- gas-phase dissociative electron attachment e⁻ + MoEtCl3 → MoEtCl2 + Cl⁻: B2GP-PLYP-D3(BJ)//ωB97X-D3(BJ) (remark: not checked against measurements) 0 K thermochemical threshold energy 0.36 eV
- the gas-phase ion-pair formation e⁻ + Si(NH2)(NMe2) → Si(NMe2)⁺ + NH2⁻ + e⁻: r2SCAN-D4//ωB97X-D3(BJ) (remark: not checked against measurements) 0 K thermochemical threshold energy 10.02 eV
- the gas-phase ion-pair formation e⁻ + SiH2Me → SiH2⁻ + CH3⁺ + e⁻: B2GP-PLYP-D3(BJ)//ωB97X-D3(BJ) (remark: not checked against measurements) 0 K thermochemical threshold energy 11.52 eV
- gas-phase dissociative ionization e⁻ + MoCp(OH)2 → Mo(OH)2 + Cp⁺ + 2 e⁻: ωB97M-V//ωB97X-D3(BJ) (remark: not checked against measurements; a ground state's spin is unsure) 0 K thermochemical threshold energy 11.92 eV
- dissociative electron attachment to gas-phase Ni(CO)3 producing Ni(CO)2⁻ and CO: CCSD(T)//ωB97X-D3(BJ) (remark: not checked against measurements; spin-contaminated) 0 K thermochemical threshold energy 1.06 eV
- SH⁻ + Hf(SH) fragmentation channel in DEA to gaseous Hf(SH)2: r2SCAN-D4//ωB97X-D3(BJ) (remark: not checked against measurements) 0 K thermochemical threshold energy 1.93 eV
- gas-phase EI fragmentation PtBr2(CO)2 + e⁻ → [PtBr(CO)2]⁺ + Br + 2e⁻: B2GP-PLYP-D3(BJ)//ωB97X-D3(BJ) (remark: not checked against measurements) 0 K thermochemical threshold energy 11.24 eV
- electron-induced cleavage of a free GeCl2(OH) molecule into neutral GeCl2, the OH⁺ fragment ion and 2 outgoing electrons: PBE0-D3(BJ)//ωB97X-D3(BJ) (remark: not checked against measurements) 0 K thermochemical threshold energy 15.15 eV